According to DFT (PBEsol), a neutral interstitial O atom (O_i) in trigonal GeSiSn (P3m1) (24-atom cell, chemical potentials of the pure elements) has a formation energy E_f of -2.1 eV.

According to MACE-MPA-0 (machine-learned potential), a neutral Zr-site vacancy (V_Zr) in rhombohedral ordered Hf0.5Zr0.5C (R-3m) (28-atom cell, chemical potentials of the pure elements) has a formation energy E_f of 7.8 eV.

According to MACE-MPA-0 (machine-learned potential), a neutral interstitial H atom (H_i) in monoclinic GeSi2 (C2/m) (Si-rich limit, 36-atom supercell) has a formation energy E_f of 1.0 eV.

At the MACE-MPA-0 (machine-learned potential) level, a neutral Se-site vacancy (V_Se) (site 4 of 6) in trigonal BiSbSe2 (P3m1) (36-atom cell, chemical potentials of the pure elements) (remark: doubtful: it includes the strain energy of another functional's geometry) shows a formation energy E_f of 1.2 eV.

At the DFT (PBEsol) level, a neutral Si vacancy (next to 2 Ge, 3 Si and 5 Ti) in Ti2GeSi3 (C2) (36-atom cell, from the pure elements) shows a formation energy E_f of 2.5 eV.

According to PET-OMat-S (machine-learned potential), a neutral N-site vacancy (V_N) (site 2 of 2) in β-Ge3N4 (P6_3/m) (Ge-rich limit, 28-atom supercell) has a formation energy E_f of 2.2 eV.

According to PET-OMat-S (machine-learned potential), a neutral Al vacancy in RuPd4AlI2 (I4/mmm) (32-atom cell, from the pure elements) (remark: doubtful: it includes the strain energy of another functional's geometry) has a formation energy E_f of 4.1 eV.

According to DFT (PBE), a neutral Zn-on-Mg antisite (Zn_Mg) in tetragonal ordered Mg0.5Zn0.5O (P-4m2) (32-atom cell, chemical potentials of the pure elements) (remark: doubtful: it includes the strain energy of another functional's geometry) has a formation energy E_f of 2.2 eV.

At the DFT (LDA) level, a neutral O vacancy (site 1 of 5) in MgZn4O5 (Cm) (30-atom cell, from the pure elements) (remark: doubtful: it includes the strain energy of another functional's geometry) shows a formation energy E_f of 4.6 eV.

According to DFT (PBE), a neutral Ge-site vacancy (V_Ge) (site 2 of 4) in rhombohedral ordered Sn0.125Si0.375Ge0.5 (R3m) (32-atom cell, chemical potentials of the pure elements) (remark: doubtful: it includes the strain energy of another functional's geometry) has a formation energy E_f of 2.6 eV.

According to PET-OMat-S (machine-learned potential), a neutral Ge-site vacancy (v_Ge) in tetragonal GeSiV2Zr2 (P4mm) (24-atom cell, chemical potentials of the pure elements) has a formation energy E_f of 3.9 eV.

According to DFT (r2SCAN), a neutral C vacancy (4-fold site) in Si3CGe2 (P3m1) (36-atom cell, from the pure elements) (remark: doubtful: it includes the strain energy of another functional's geometry) has a formation energy E_f of -1.2 eV.

According to SevenNet-l3i5 (machine-learned potential), a neutral Sc-site vacancy (V_Sc) in rhombohedral ordered Sc0.5In0.5N (R-3m) (28-atom cell, chemical potentials of the pure elements) has a formation energy E_f of 5.9 eV.

According to DFT (PBE), a neutral Al interstitial (Al_i) in monoclinic Al2Mg3N4 (C2/c) (36-atom cell, chemical potentials of the pure elements) has a formation energy E_f of 5.8 eV.

According to optB88-vdW, a neutral Te-on-W antisite (Te_W) (site 2 of 4) in monoclinic ordered WSe0.25Te1.75 (Pm) (24-atom cell, chemical potentials of the pure elements) (remark: doubtful: it includes the strain energy of another functional's geometry) has a formation energy E_f of 3.2 eV.

According to SevenNet-l3i5 (machine-learned potential), a neutral Si vacancy (site 7 of 9) in GeSi9 (Cm) (30-atom cell, Si-rich) has a formation energy E_f of 2.2 eV.

According to DFT (LDA), a neutral Si-on-Ge antisite (Si_Ge) (site 4 of 5) in monoclinic ordered Sn0.1Si0.4Ge0.5 (Cm) (30-atom cell, chemical potentials of the pure elements) has a formation energy E_f of 0.0 eV.

According to DFT (PBE), a neutral interstitial H atom (H_i) in orthorhombic AgAl (Pmmn) (-1.2% biaxial (010) strain, 32-atom supercell, Ag-rich conditions) has a formation energy E_f of 0.9 eV.

At the SevenNet-0 (machine-learned potential) level, a neutral Hf-site vacancy (V_Hf) in tetragonal HfO2 (P4_2/nmc) (+2.25% biaxial (001) strain, 24-atom supercell, Hf-rich conditions) shows a formation energy E_f of 15.5 eV.

According to DFT (PBEsol), a neutral Ca-site vacancy (V_Ca) in orthorhombic CaGa2S4 (Cccm) (28-atom cell, chemical potentials of the pure elements) has a formation energy E_f of 7.3 eV.

According to DFT (PBEsol), a neutral interstitial H atom (H_i) in beta-N4Si3 (Si-rich limit, 28-atom supercell) (remark: doubtful: it includes the strain energy of another functional's geometry) has a formation energy E_f of 3.3 eV.

According to DFT (PBEsol), a neutral In-site vacancy (V_In) (site 2 of 5) in trigonal AlIn5Pt3 (P3m1) (36-atom cell, chemical potentials of the pure elements) (remark: doubtful) has a formation energy E_f of 1.7 eV.

At the DFT (PBEsol) level, a neutral Te-site vacancy (V_Te) (next to 5 Pb and 1 Sn) in tetragonal PbSnTe2 (P4/nmm) (32-atom cell, chemical potentials of the pure elements) shows a formation energy E_f of 1.9 eV.

At the DFT (PBEsol) level, a neutral Sc interstitial (Sc_i) in orthorhombic O6Sc2SrZr (Pmc2_1) (40-atom cell, chemical potentials of the pure elements) shows a formation energy E_f of 5.3 eV.